IrSn2 (space group Fm-3m), vanadium-on-tin substitution, 1 of 16 replaced by OFR2 → average DOS within approximately ±0.4 eV of the Fermi level 0.429 states/eV per atom
A15 trivanadium silicide (space group Pm-3n), chromium-on-silicon substitution (Cr_Si), 1 of 8 replaced by optPBE-vdW → average DOS within approximately ±0.4 eV of the Fermi level 1.195 states/eV per atom
vanadium disilicide (space group I4/mmm), neutral hydrogen interstitial (H_i), 27 atoms/cell by LDA → average DOS within approximately ±0.4 eV of the Fermi level 0.398 states/eV per atom
W2MoSi5C8 (space group R3m), germanium-on-carbon substitution (Ge_C) (site 1 of 8), 12.5% Ge-doped by rVV10 → average DOS within approximately ±0.4 eV of the Fermi level 0.401 states/eV per atom